## KH2C10O8S4 in P-1, triclinic
DFT-r2SCAN results
imaginary part of the dielectric constant due to interband transitions at 0.5 eV: 0.00
imaginary part of the dielectric constant due to interband transitions at 0.75 eV: 0.00
imaginary part of the dielectric constant due to interband transitions at 1 eV: 0.00
imaginary part of the dielectric constant due to interband transitions at 1.25 eV: 0.01
imaginary part of the dielectric constant due to interband transitions at 1.5 eV: 0.19
imaginary part of the dielectric constant due to interband transitions at 2 eV: 0.66

## Na6Cu9(PO4)8 in P-1
DFT-r2SCAN results
me* at 4° from b: 49 mₑ

## MoPt6Zn in P4/mmm, tetragonal
DFT-r2SCAN results
electric field gradient Vzz at Mo: 0.97 ×10²¹ V/m²
molybdenum electric field gradient (EFG) asymmetry parameter: 0.00
Mo NQCC (absolute value): 0.514 MHz
highest Mo NQR frequency: 0.154 MHz
electric field gradient Vzz at Zn: 0.13 ×10²¹ V/m²
zinc electric field gradient (EFG) asymmetry parameter: 0.00

## Y3Fe7B2 in P63/mmc, hexagonal
DFT-r2SCAN results
volume per atom: 14 A^3/atom

## Mg2TiZn6 in P6/mmm
DFT-r2SCAN results
imaginary part of the dielectric constant due to interband transitions at 3 eV: 15
imaginary part of the dielectric constant due to interband transitions at 5 eV: 4.3

## La2NiCuBi4 in P-4m2, tetragonal
r²SCAN+rVV10 results
DOS(EF): 0.46 per eV per atom

## Ag2PtF6 in P42/mnm
r²SCAN with spin–orbit coupling results
spin splitting of the valence band: 0.00 meV
spin-splitting parameter α of the valence band: 0.00 eV Å
spin-splitting energy ΔE (CB): 0.00 meV
linear spin-splitting coefficient of the conduction band: 0.00 eV Å

## InS in Immm, orthorhombic
r²SCAN+rVV10 shifted to the HSE06 gap results
refractive index along the a axis at 589 nm: 2.64
index of refraction along b at a wavelength of 589 nm: 3.01
real part of the refractive index for E ∥ c at 589 nm: 3.19

## Zr2Pt9Cu in P4/mmm, tetragonal
DFT-r2SCAN results
bulk modulus K: 238 GPa

## LiScSiO4 in Pnma
DFT-r2SCAN results
average partial charge on lithium by Bader partitioning: 0.91 e
average partial charge on scandium by Bader partitioning: 2.17 e
average partial charge on silicon by Bader partitioning: 3.30 e
average partial charge on oxygen by Bader partitioning: -1.59 e

## Pd7InGa2 in I4/mmm, tetragonal
DFT-r2SCAN results
4d orbital population per Pd atom (occupied states): 9.3
occupied Pd 4d band center relative to the Fermi level: -2.69 eV
5s orbital population per In atom (occupied states): 1.1
occupied In 5s band center relative to the Fermi level: -5.96 eV
5p orbital population per In atom (occupied states): 1.9
occupied In 5p band center relative to the Fermi level: -3.60 eV

## BaMg2MnH8 in P42/mmc, tetragonal
r²SCAN shifted to the HSE06 gap results
static refractive index n(0): 1.98
ε∞: 3.94
optical constant n at 589 nm: 2.05
optical anisotropy Δn in the long-wavelength limit: 0.046
birefringence at 589 nm: 0.059
photon energy at which the direct absorption coefficient reaches 1 μm⁻¹: 2.89 eV

## Cs2TaSBr5 in I4mm, tetragonal
DFT-HSE06 results
computed smallest valence-to-conduction band separation at the same k-point: 2.87 eV
computed SOC-corrected band gap: 2.73 eV
computed lowest direct energy gap with spin–orbit effects: 2.78 eV

## K2Cr2US6 in C2/m, monoclinic
DFT-HSE06 results
computed smallest valence-to-conduction band separation at the same k-point: 1.88 eV

## Sn4TeSe4 in I4/m, tetragonal
r²SCAN+rVV10 results
wavelength of the dip in R(λ): 400 nm
reflectivity at the bottom of the spectral dip: 50 %

## Ti2WGa2 in P4/mbm, tetragonal
DFT-r2SCAN results
volume-normalised absorption cross-section of a small spherical particle in water over 400–700 nm: 12 μm²/μm³
volume-normalised absorption cross-section of a small spherical particle in water over 700–1350 nm: 6.2 μm²/μm³